Calculated properties

Q: What does rev-vdW-DF2 give for Ni(CO)₂* → Ni(CO)* + CO* on Al-terminated NiAl(100)?
A: The TS Ni···C distance (bond cleavage) is 2.69 Å, the magnitude of the imaginary vibrational wavenumber at the saddle point, slab kept rigid is 104 cm⁻¹, the q_Bader(ads) at the TS is -2.25 e and the zero-point vibrational energy correction to the forward reaction barrier is -0.04 eV.

Q: What does rev-vdW-DF2 give for cyclo[CH₂CH₂CHCHCH₂CHCHCH](ads) + O(ads) → cyclo[CCHCH₂CH₂CHCHCH₂CH](ads) + OH(ads) on Pt(111)?
A: The TS C···H distance (bond cleavage) is 1.44 Å, the H-O bond length in the transition state (forming bond) is 1.34 Å, the magnitude of the imaginary vibrational wavenumber at the saddle point, slab kept rigid is 1690 cm⁻¹, the q_Bader(ads) at the TS is -0.49 e and the zero-point vibrational energy correction to the forward reaction barrier is -0.17 eV.

Task: estimate the binary-encounter-Bethe (BEB) theory on G0W0 levels//ωB97X-D3(BJ) result for gaseous Bi(SiH3)3 (name: tris(silyl)bismuth) (remark: this method missed its lab check).
Answer: peak total electron-impact ionisation cross-section 20.0 Å²

Task: estimate the ωB97M-V with measured sublimation enthalpies result for the reaction Co(tmeda)Cl2(g) + 2 AlH3(N(CH3)3)(g) → Co(s) + 2 AlCl(g) + CH3N(CH3)CHCHN(CH3)CH3(g) + 2 N(CH3)3(g) + 4 H2(g) (tmeda: tetramethylethylenediamine) (remark: this method missed its lab check).
Answer: enthalpy of reaction at 298 K 3.33 eV

Task: estimate the r²SCAN result for an O atom (bonded to 3 Ga; 2.91 Å from the defect) at an O vacancy with one H 2.5 Å away (charge +1; as H on metal; the missing O was bonded to 3 Ga; the metals nearest to the vacant site are Ga at 1.8 Å, Ga at 2.2 Å, Ga at 2.3 Å, Zn at 2.8 Å and Ga at 3.1 Å) in amorphous InGaZnO_x (In/Ga/Zn molar ratio 1/4/1) (remark: not checked against measurements; a learned potential made the glass; without the cell's charged background, about 0.2 eV higher per unit of positive charge; with the core hole its sign may differ).
Answer: initial-state O 1s core-level binding energy shift relative to the O average in the defect-free film 0.21 eV and O 1s binding energy shift in the initial-state approximation, relative to the same atom without the defect -0.08 eV

Q: What does DD-PBE0 on HSE06 geometries give for the (C_Si + In_Si) complex in Si (charge 0, spin 1/2, about Cs symmetry, nucleus: Si with 4 Si at 2.34 to 2.36 Å, 3.77 Å from the atom with the most spin, mean of 2 alike) (remark: the cell is far too small for this state)?
A: The Voronoi atomic spin population ρ is 0.013 electrons.

Q: What does r²SCAN give for the (N_O + Si_Al) complex in rhombohedral perovskite AlLaO₃ (charge +4, C1 symmetry, atom: the defect's N, with 2 O, 1 Si and 3 La as neighbours)?
A: The Einstein wavenumber ν̃_E in the stiffest direction with the remaining atoms held fixed is 850 cm⁻¹, the Einstein wavenumber along the intermediate principal axis (all other atoms fixed) is 666 cm⁻¹ and the lowest principal Einstein frequency of the atom with the rest of the lattice held fixed is 549 cm⁻¹.

Q: What does rev-vdW-DF2//r²SCAN+rVV10 give for the reaction AsH3(g) → AsH2* + H* (dissociative adsorption; AsH2 goes to the In atom and H to the As atom) at two bonded surface atoms (bare In and bare As) on clean GaAs(110) (1.35 nm² cell) (remark: not checked against measurements)?
A: The adsorption energy of the reactant before it reacts (negative values mean binding) is -0.48 eV and the energy of the product relative to the separated reactants is -0.55 eV.

Task: estimate the PBEsol on HSE06 geometries result for the (P_C + Oᵢ) complex in 4H-SiC (space group No. 186) (4H polytype, charge 0, spin 1/2, on the quasi-cubic site of C, about C1 symmetry, nucleus: C with 4 Si at 1.86 to 1.90 Å, 5.4 Å from the atom with the most spin) (remark: this charge is never the stable one; probably depends on the cell's size; sensitive to the k-mesh).
Answer: Voronoi atomic spin population ρ 0.016 electrons

Q: What does RPBE on r²SCAN geometries give for vacancy-mediated Al diffusion in titanium silicide (TiSi) (space group No. 62) (Si-site substitution plus Si vacancy, b < c < a cell convention) (remark: the same calculation in r2SCAN missed its lab check)?
A: The diffusion activation energy at constant vacancy concentration is 2.79 eV.

Task: estimate the r²SCAN result for the indium vacancy near the interface between Al₂O₃ and As-terminated In₀.₅Ga₀.₅As(001) (5.4 Å into the In0.5Ga0.5As from interface 2, the lower As-terminated (001) face of In0.5Ga0.5As against Al2O3, at a site bonded to 4 As, Fermi level at the VBM of In0.5Ga0.5As, against tetragonal In) (remark: one site in one model; not checked against measurements).
Answer: formation energy, charge state 0 2.89 eV, formation energy, charge state -1 2.82 eV, formation energy, charge state -2 3.59 eV and formation energy, charge state -3 4.13 eV

Task: estimate the ωB97M-V//ωB97X-D3(BJ) result for the gas-phase dissociative ionization e⁻ + Hf(NMe2)2(OiPr) → Hf(NMe2)(OiPr) + NMe2⁺ (rearranged) + 2 e⁻ (remark: not checked against measurements).
Answer: thermochemical threshold at 0 K 9.39 eV